Simulation summary

r2SCAN+rVV10 predicts that a free-standing (010) film of 2 cation layers cut from polar orthorhombic (Pca21) ZrO2 (polar axis c, with 2 × (O replaced by 2 F) on each face per 27 Å² cell) (remark: not checked against measurements; it may have no barrier to the lower form; only metastable) has a surface energy (mean of both faces, relative to the crystal and free HF and H2O at 0 K) of -0.9 J/m2, an energy relative to the bulk monoclinic (P21/c) phase and free HF and H2O at 0 K of -732.8 meV per cation and an energy above the lowest structure found for this film of 433 meV per cation.